DFT results

According to BLYP, Cd$_2$Re$_2$O$_7$ (Fd-3m, no. 227) has a formation energy of -1.46 eV/atom.